{"formula": "an O vacancy holding one H in amorphous Ga-Zn oxide (Ga:Zn = 5:1)", "case": "mean over 17 sites with 3 Ga around the site", "xc": "HSE06", "remark": "a learned potential made the glass; not checked against measurements; the RPA puts such levels lower in energy", "transition level (+1/-1) below E_c [eV]": -0.08, "thermodynamic transition level ε(+1/-1) measured downwards from the CBM, after any downhill hop in each charge state [eV]": -0.19}
{"formula": "Cl_O in amorphous In-Ga-Zn-O (In:Ga:Zn = 1:2:1)", "case": "O site originally coordinated by three Zn at 1.93, 1.94 and 2.01 Å and one Ga at 2.02 Å", "xc": "HSE06 (relaxed in HSE06)", "remark": "a learned potential made the glass; not checked against measurements; one site in one model", "transition level (+1/-1) below E_c [eV]": -1.11}
{"formula": "H interstitial in amorphous InGaZnO4", "case": "site-averaged", "xc": "HSE06", "remark": "a learned potential made the glass; not checked against measurements; the RPA puts such levels lower in energy; some of its traps are shallow in r2SCAN, and may ionise in a larger cell", "transition level (+1/-1) below E_c [eV]": -0.70, "thermodynamic transition level ε(+1/-1) measured downwards from the CBM, after any downhill hop in each charge state [eV]": -0.71}
{"formula": "N_O in amorphous In-Ga-Zn-O (In:Ga:Zn = 2:2:1)", "case": "on the O site with neighbors In (2.12 Å), Zn (2.13 Å), In (2.19 Å) and In (2.25 Å) in the pristine host", "xc": "DD-PBE0", "remark": "a learned potential made the glass; not checked against measurements, and a related check on crystals missed; one site in one model", "transition level (+1/-1) below E_c [eV]": 1.24, "transition level (+1/-1) above E_v [eV]": 2.15}
{"formula": "interstitial H in amorphous In-Ga-Zn-O with an In:Ga:Zn atomic ratio of 1:1:2", "case": "sample average", "xc": "DD-PBE0", "remark": "a learned potential made the glass; not checked against measurements", "energy below the CB edge at which the formation energies of the most stable +1 site and the most stable -1 site cross (hydride only for charge -1) [eV]": -0.38}
{"formula": "interstitial oxygen in amorphous indium gallium oxide (In:Ga = 2:1)", "case": "O_a–O_b peroxo species when q = 0, r(O_a–In) = 2.26, 2.35 Å, r(O_b–Ga) = 1.93 Å, r(O_b–In) = 2.21, 2.40 Å", "xc": "r2SCAN", "remark": "a learned potential made the glass; not checked against measurements, and a related check on crystals missed; the RPA puts such levels lower in energy; one site in one model; includes a lasting rearrangement of the glass", "transition level (0/-2) below E_c [eV]": 1.01}
{"formula": "Cl on O's site in amorphous In-Zn oxide (In:Zn = 1:3)", "case": "at an O site originally bonded to Zn at 1.98 Å, Zn at 2.03 Å, Zn at 2.04 Å, In at 2.06 Å", "xc": "r2SCAN", "remark": "a learned potential made the glass; not checked against measurements; one site in one model; the ion has left its site, so it's more like an interstitial near a neutral vacancy; in a larger cell the conduction band may take its electrons", "transition level (+1/-1) below E_c [eV]": -0.83}
{"formula": "interstitial O in amorphous In-Ga-Zn oxide (In:Ga:Zn = 1:4:1)", "case": "at a site where it rests at charge 0 as a peroxide ion, with O bonded to Ga at 1.84 Å, Zn at 2.04 Å, and O bonded to In at 2.22 Å, Ga at 2.28 Å", "xc": "HSE06", "remark": "a learned potential made the glass; not checked against measurements, and a related check on crystals missed; the RPA puts such levels lower in energy; one site in one model; includes a lasting rearrangement of the glass", "transition level (0/-2) below E_c [eV]": 1.57}
{"formula": "N on O's site in amorphous In-Zn oxide (In:Zn = 2:1)", "case": "mean over 3 sites with 3 In around the replaced O", "xc": "HSE06", "remark": "a learned potential made the glass; not checked against measurements, and a related check on crystals missed; a single hole may be bound too weakly", "donor level (+1/0) below E_c [eV]": 0.38, "acceptor level (0/-1) below E_c [eV]": 0.29, "donor level (+1/0) above E_v [eV]": 1.52, "acceptor level (0/-1) above E_v [eV]": 1.61}
{"formula": "interstitial molecular O2 in amorphous indium zinc oxide (In:Zn = 1:5)", "case": "mean over sites beside voids", "xc": "r2SCAN", "remark": "a learned potential made the glass; not checked against measurements, and a related check on crystals missed; the sites that gave a value needn't be typical", "transition level (0/-2) below E_c [eV]": 0.46, "acceptor level (0/-1) below E_c [eV]": 0.75}
{"formula": "interstitial molecular O2 in amorphous gallium zinc oxide (Ga:Zn = 1:5)", "case": "void-adjacent site whose q = 0 configuration is triplet O2 bound end-on to Zn, O–Zn = 2.38 Å, distal O not metal-bound", "xc": "r2SCAN", "remark": "a learned potential made the glass; not checked against measurements, and a related check on crystals missed; one site in one model; includes a lasting rearrangement of the glass", "transition level (0/-2) below E_c [eV]": 0.66, "double acceptor level (-1/-2) below E_c [eV]": 0.46}
{"formula": "interstitial oxygen in amorphous indium gallium oxide (In:Ga = 3:1)", "case": "at a site where it rests at charge 0 as a peroxide ion, with O bonded to In at 2.18 Å, In at 2.20 Å, In at 2.37 Å, and O bonded to Ga at 2.14 Å, In at 2.19 Å", "xc": "HSE06", "remark": "a learned potential made the glass; not checked against measurements, and a related check on crystals missed; a single hole may be bound too weakly; one site in one model", "acceptor level (0/-1) below E_c [eV]": -0.29, "double acceptor level (-1/-2) below E_c [eV]": 1.27, "acceptor level (0/-1) above E_v [eV]": 2.59, "double acceptor level (-1/-2) above E_v [eV]": 1.02}